First-principles data

| Crystal | Method | Remark | Energy of the substitutional Zr above the most stable state of Zr there [eV] | Energy of the pair of substitutional Zr and a vacancy on Ru sites above the most stable state of Zr there [eV] |
|---|---|---|---|---|
| Zr diffusion in bulk hcp Ru | r2SCAN | this method missed its lab check | 0.00 | 2.40 |